Computed values

1. H-terminated InN(0001), reaction GaH(g) + H* → GaH2* (insertion in a surface bond) at a surface In atom, H adatoms at 0.75 per surface atom, 1.30 nm² cell: r2SCAN+rVV10 Ga-In distance in the product between the atoms that were meant to bond 2.92 Å